Formula	Symmetry	Functional	Remark	Total magnetic moment per atom [μB per atom]
La2C2S	No. 12	GGA-PBEsol	-	0.00
RbAs4O6Br	No. 160	r²SCAN+rVV10	-	0.00
GaIn2TlSe4	No. 23	r²SCAN+rVV10	-	0.00
CuNd2CsSe4	No. 63	r2SCAN meta-GGA	4f moments left out	0.00
ordered Mg0.8Zn0.2PtGe	No. 62	r2SCAN meta-GGA	-	0.00
Cs4CdP2	C2/m	r²SCAN+rVV10	-	0.00
PbPdPo	No. 198	r²SCAN+rVV10	-	0.00
Ca4NF5	Immm	r²SCAN+rVV10	-	0.00
HfCaLi2O4	No. 119	r2SCAN meta-GGA	-	0.00
MoCrMgO4	No. 74	r²SCAN+U	-	0.00
Cs2TeSe2	No. 59	r²SCAN+rVV10	-	0.00
Ir2BaP2	No. 139	optB86b-vdW	-	0.00
Be2TiO4	I-42d	r2SCAN meta-GGA	-	0.00
Nb5VTe4	P4/mmm	r²SCAN+rVV10	the magnetic order is undecided	0.00
NdYSbTe3	Pmm2	r2SCAN meta-GGA	4f moments left out	0.00
Hf7O10F8	No. 10	HSE06 hybrid DFT	-	0.00